Calculated properties

Calculations on 10^19 cm⁻³ Zn-doped GaAs from growth at 450 °C and anion share 0.5 with VASP (PBEsol with hybrid band edges) yield a log10 of the holes per cm³ of 19.00, an acceptor level of 0.0223 eV, a log10 of the solubility per cm³ of 18.96 and a supersaturation of 0.0121 eV.